Computed values

Formula & Symmetry & Functional & Remark & Alloy formation enthalpy from the Pm-3n parent compounds V$_{3}$Ge and V$_{3}$As [meV atom⁻¹] \\
\hline
V$_{6}$GeAs & #200 & DFT (LDA) & doubtful: it includes the strain energy of another functional's geometry & -3.162 \\